First-principles data

## Al2NP (P3m1)
MACE-MPA-0 (machine-learned potential) results
stiffness matrix element C44: 53.89 GPa
VRH Poisson's ratio: 0.300
HV (empirical estimate): 8.209 GPa
longitudinal acoustic velocity (polycrystalline average): 8.394 km s⁻¹
speed of sound (shear waves, polycrystal): 4.485 km s⁻¹
ΘD (elastic): 602.1 K

## cuprite Cu2O
AM05 results
formation energy from the elements: -0.28 eV/atom
experimental value: formation enthalpy -170 kJ/mol, or -0.587 eV/atom (cuprite)

## ordered MnS0.5Se0.5 (P3m1)
PET-OMat-S (machine-learned potential) results
remark: not the ground state
stiffness matrix element C44: 15.89 GPa
VRH Poisson's ratio: 0.346
longitudinal acoustic velocity (polycrystalline average): 4.451 km s⁻¹
speed of sound (shear waves, polycrystal): 2.161 km s⁻¹
ΘD (elastic): 249.6 K

## MnNb4C2S4 (P2/m)
PBEsol results
D(E) averaged from about 0.4 eV below to about 0.4 eV above EF: 0.454 states/eV per atom
spin polarisation near the Fermi level: -11.69 %
highest spin magnetic moment among all atomic sites: 1.678 Bohr magnetons

## Li5Mg (P-62m), (10-10) surface, 13.7 Å film
RPBE results
D(E) averaged from about 0.2 eV below to about 0.2 eV above EF: 0.533 states/eV per atom

## Zr3Si3N8 (R3), neutral vacancy on the N sublattice (next to 1 Si), 28-atom cell, chemical potentials of the pure elements
LDA results
remark: doubtful: it includes the strain energy of another functional's geometry
E_f: 3.92 eV

## InGa3PSb3 (Pm)
MACE-MPA-0 (machine-learned potential) results
volume per atom: 29.0 Å^3/atom

## ordered Sn0.125Si0.375Ge0.5 (P3m1), Al atom occupying a Sn lattice site, site fraction 1/4
PBEsol results
substitution energy E_sub: -0.22 eV

## ordered W0.5Mo0.5S2 (P-6m2), Cl atom occupying a S lattice site (next to 3 W), site fraction 1/16
r²SCAN+rVV10 results
remark: doubtful
net magnetic moment of the simulation cell (spin only): 0.164 Bohr magnetons
highest spin magnetic moment among all atomic sites: 0.042 Bohr magnetons

## tantalum tungsten sulfide TaWS4 (Pm)
rev-vdW-DF2 results
formation energy from the elements: -1.08 eV/atom

## Ti2TaNbV2N6 (C2)
PBEsol results
D(E) averaged from about 0.4 eV below to about 0.4 eV above EF: 0.557 states/eV per atom
alloy formation enthalpy from the Imm2 parent compounds TiNbVN3 and TiTaVN3: -1.750 meV atom⁻¹

## low cristobalite (SiO2), (100) slab, 7.6 Å thick
CHGNet 0.3.0+D3(BJ) (machine-learned potential) results
surface formation energy: 0.70 J/m^2
experimental value: SiO2 (amorphous): mean surface energy 0.27 J/m² (surface enthalpy)

## Ca2Si3C (R32)
r²SCAN results
calculated Eg: 0.00 eV

## titanium iridium bromide TiIrBr6 (C2), sheet, 1L
r²SCAN+rVV10 results
valence band maximum below the vacuum level: 5.39 eV

## ordered Ge1.5Si1.5N4 (R3)
LDA results
calculated largest energy gap near the Fermi level: 2.853 eV
calculated HOMO-LUMO energy gap ΔEHL: 2.853 eV

## In3Sb2As (P2_1), neutral vacancy on the Sb sublattice (site 2 of 2), 24-atom cell, chemical potentials of the pure elements
r²SCAN+SOC results
remark: doubtful: it includes the strain energy of another functional's geometry
E_f: 2.58 eV